YAl3(BO3)3(OH)3 [R3, No. 146], wavelength: 1064 by crystal optics for second-harmonic generation (r2SCAN+rVV10's bands, shifted to HSE06's gap) -> walk-off angle ρ for the best phase-matched direction at 1064 nm 2.0 degrees, optical anisotropy Δn (1064 nm) 0.061, shortest phase-matched second-harmonic wavelength 242 nm